Simulation summary

When the (1 1 2) facet of LaIr<sub>2</sub>Ga<sub>2</sub> (P4/nmm, #129) is calculated with learned potential, on a structure that it relaxed and DFT didn't, the nitrogen adsorption energy predicted by a machine-learning interatomic potential on a structure optimised by the potential rather than by DFT is 0.03 eV, the oxygen adsorption energy predicted by a machine-learning interatomic potential on a structure optimised by the potential rather than by DFT is -0.60 eV and the ΔE_N* − ΔE_O* (ML potential, geometry relaxed by the same potential and not by DFT) is 0.63 eV.